Computed values

hexagonal Sc2NS (P6_3/mmc), (11-20) face, thickness t = 5.0 Å by optPBE-vdW (remark: doubtful: it includes the strain energy of another functional's geometry) → specific surface energy 1.77 J m⁻²